crystal; space group; case; measured; method; remark; result
zinc-blende SiGe; F-43m; -; -; DFT (PBEsol); doubtful: it includes the strain energy of another functional's geometry; enthalpy of formation 0.0 eV per atom
hcp Co; P63/mmc; (10-10) surface, 6.4 Å film; Co (P63/mmc): work function = 5 eV (approximate mid-value of reported values); DFT (PBEsol); -; electron work function 4.9 eV
ordered Sc₀.₈₇₅Al₀.₁₂₅N; Cmmm; neutral Sc-site vacancy (V_Sc) (site 2 of 3), vs. pure elements, 32 atoms/cell; -; DFT (PBE); doubtful: it includes the strain energy of another functional's geometry; ΔE_f 8.9 eV
SrCu₂O₃; Cmmm; neutral interstitial Li (Liᵢ), periodic cell with 36 atoms; -; r2SCAN meta-GGA; -; D(E) averaged from about 0.4 eV below to about 0.4 eV above E_F 0.303 states/eV per atom
HfZrSi2O8; Pm; neutral Si vacancy (site 2 of 2), 24-atom cell, from the pure elements; -; r2SCAN meta-GGA; doubtful: it includes the strain energy of another functional's geometry; ΔE_f 14.6 eV
FeCoMn₂; F4̄3m; -; -; DFT (PBE); -; "lattice constant a 5.673 angstrom; density 8.173 g/cm^3; avg. NN distance r_NN 2.457 angstrom; closest atom–atom distance 2.457 angstrom"
CoNiAl₂; P2₁; -; -; PET-OMat-S (machine-learned potential); -; V/N 12 Å^3/atom
HfZr2N3; P-3m1; -; -; DFT (PBE); -; D(E) averaged from about 0.2 eV below to about 0.2 eV above E_F 0.303 states/eV per atom
TlBiSeTe (112̄0) surface; R3m; 8.7 Å slab; -; HSEsol; -; theoretical min. direct gap 1.420 eV
cadmium chloride (CdCl₂); P4̄m2; 2D form, N = 4 layers; -; DFT-LDA; -; CBM depth below vacuum 5.2 eV
PdTeSe; P3m1; neutral Te vacancy, 27-atom cell; -; r2SCAN meta-GGA; -; D(E) averaged from about 0.4 eV below to about 0.4 eV above E_F 0.461 states/eV per atom
Pt₂AuGa₃; C2; -; -; DFT (PBEsol); -; theoretical energy band gap 0.0 eV